Computed values

| Compound | Space group | Case | Functional | Remark | Result |
|---|---|---|---|---|---|
| Cu2InAlS4 (copper indium aluminum sulfide) | I-42m | - | r2SCAN+D3(BJ)-ATM | doubtful | orientationally averaged electronic relative permittivity ε_r,∞ 6.843; orientationally averaged refractive index in the long-wavelength limit 2.616 |
| GaAl6P4As3 | R3m | +2% biaxial strain in the (11-20) plane | DFT-PBEsol | - | lattice parameter a 3.974 angstrom; c-axis lattice parameter 68.69 angstrom; theoretical density 3.127 g/cm³; ⟨d_NN⟩ 2.411 angstrom; shortest Al–neighbor distance in the first coordination shell 2.399 angstrom; largest Al–ligand distance in the first coordination shell 2.491 angstrom |
| Sc-Co-Al compound ScCo2Al | Fm-3m | constrained to the ScCo2Sn lattice | DFT-PBEsol | - | ⟨d_NN⟩ 2.649 angstrom; average distance from the Al site to its 8 nearest neighbors 2.649 angstrom |
| BeCN2 | I-4m2 | - | TASK | - | calculated energy gap 4.7 eV |
| Fr2CsRbPt2H4 | Amm2 | - | HISS | - | bulk modulus K 14 GPa |
| TaLa2NaSO5 | Pc | - | DFT-PBEsol | - | max. Γ phonon freq. (computed cell) 722.6 1/cm; enthalpy of mixing ΔH_mix from the P21/c end members NaLa2TaO6 and NaLa2TaS6 26.04 meV per atom; harmonic mean of the directional hole effective masses 1.850 m_e |
| Sc2AlN (scandium aluminum nitride) | P6_3/mmc | - | DFT-r2SCAN | - | room-temperature resistivity 35 μΩ·cm |
| Ta-Pd compound Ta3Pd | Pm-3n | - | MS2 | - | cell volume per atom 17 Å3/atom |
| Na2TlTaSe4 (sodium thallium tantalum selenide) | I-42m | - | DFT-PBEsol | - | electron effective mass m* 0.97 m_e |
| VNb4CN4 | P-6m2 | - | HSE12s+SOC | - | N(E) within ~0.2 eV of E_F 0.225 states/eV per atom |
| NiAs-type CuSn | - | [0001]–[11-20] shear strain: +4.5% | PET-OMAD-S (machine-learned potential) | - | strain energy 5.408 meV per atom; shear stress 2.133 GPa |
| ordered InAs0.4Sb0.6 | Imm2 | - | DFT-PBEsol | without LO-TO splitting | ω_max(Γ) 208 1/cm |
| In6N2P2SbAs | P1 | - | DFT-r2SCAN | - | cell volume per atom 23 Å3/atom |
| ordered Sc0.75Al0.25N | I4/mmm | at p = 2.5 GPa | HSE12s | - | calculated energy gap 1.6 eV |
| Mo3N (molybdenum nitride) | P-6m2 | - | DFT-PBEsol | - | cell volume per atom 13 Å3/atom |
| AuK3Rb2O2Te | Pmm2 | - | DFT-r2SCAN | - | theoretical density 3.783 g/cm³; ⟨d_NN⟩ 2.592 angstrom; lattice parameter a 5.387 angstrom; unit-cell parameter b 5.537 angstrom; c-axis lattice parameter 9.489 angstrom; average distance from the Au site to its 2 nearest neighbors 2.002 angstrom |
| La2ZnGe (lanthanum zinc germanide) | Fm-3m | - | HISS+SOC | without LO-TO splitting | ω_max(Γ) 141 1/cm |
| La4PAsSb2 | P2/m | uniaxial strain ∥ [001]: +1% | HISS+SOC | - | calculated energy gap 0.0 eV |
| ordered Ti3In0.5Ga0.5 | P-6m2 | - | DFT-r2SCAN | without LO-TO splitting | ω_max(Γ) 279 1/cm |
| Sc2SSe2 | R-3m | - | rVV10 | - | heat of formation -1.8 eV atom⁻¹ |
| Ba3FeBi2O9 (barium iron bismuth oxide) | P-3m1 | at p = 3 GPa | DFT-PBEsol | - | cell volume per atom 14 Å3/atom |
| KAg3TiSe4 (potassium silver titanium selenide) | P-43m | - | PBEsol+SOC | without LO-TO splitting | ω_max(Γ) 322 1/cm |
| ordered Hf0.5Ti0.5Li | P4mm | - | DFT-PBEsol | - | cell volume per atom 19 Å3/atom |
| BaLaCu2Sb2 | P-3m1 | - | DFT-r2SCAN | doubtful | phonon contribution to the basal-plane electrical resistivity at 300 K 83.59 μΩ·cm; phonon resistivity ρ_ph parallel to c at T = 300 K 3055 μΩ·cm; electron-phonon coupling parameter 0.443; 300 K electron mean free path 2.941 nm |